According to r2SCAN+rVV10 with HSE06 band edges, Pnma LaScO3(100) on P-4m2 AlInP2(112) [zincblende (110)] has a valence band offset E<sub>v</sub>(LaScO<sub>3</sub>) − E<sub>v</sub>(AlInP<sub>2</sub>) of -2.53 eV and a conduction band offset E<sub>c</sub>(LaScO<sub>3</sub>) − E<sub>c</sub>(AlInP<sub>2</sub>) of 1.12 eV.

According to r2SCAN+rVV10, P213 CoSi(100) on Fm-3m MgO(100), fit 2 (remark: this method failed a lab check: work of separation) has a work per unit area to separate the interface into two free surfaces of 1.39 J m⁻².

According to r2SCAN+rVV10, a ZrSSe/PtS<sub>2</sub> heterobilayer has an interface binding energy of 14.4 meV Å⁻², a vertical distance between the layers of 3.39 Å and an interlayer dipole step of 0.0208 eV.

According to r2SCAN+rVV10, bilayer WSe2 (remark: this method failed a lab check: work of separation) has an energy per unit area required to separate the layers of 0.354 J m⁻².

According to r2SCAN+rVV10, the HfSiS(001) [P4/nmm]/MgS(100) [Fm-3m] interface has a shortest interfacial contact distance of 3.29 Å and a dipole potential step across the interface of -0.0589 eV.

At the r2SCAN+rVV10 level, the PbF<sub>2</sub>(110) [Fm-3m]/CdSnAs<sub>2</sub>(110) [I-42d] interface shows a work per unit area to separate the interface into two free surfaces of 0.707 J m⁻², a shortest interfacial contact distance of 2.06 Å and a dipole potential step across the interface of -0.862 eV.

According to r2SCAN, orthorhombic CsY<sub>4</sub>Ni<sub>3</sub>C<sub>9</sub> (Pmn2<sub>1</sub>, #31) has an E<sub>f</sub> of -0.30 eV/atom.

At the r2SCAN level, GaN covered by a-Al<sub>0.5</sub>Ta<sub>0.5</sub>O<sub>1.22</sub>N<sub>0.52</sub> (remark: a learned potential made the glass) shows a mass density of the insulator of 5.92 g/cm³ and an optical dielectric constant of the insulator of 4.11.